First-principles data

[PBEsol] Ta3VO10 in Pm: calculated energy band gap = 1.39 eV
[SCAN] Li2ZnSnS4 in I-42m: m_e* = 0.28 m₀
[PBEsol] HfPtSSe3, sheet, +3% biaxial strain in its plane (remark: doubtful): VBM depth below vacuum = 5.66 eV
[r2SCAN] Ti3Al5 in Pmmm, biaxially strained by +3% in the (001) plane: atomic volume = 16.4 Å³/atom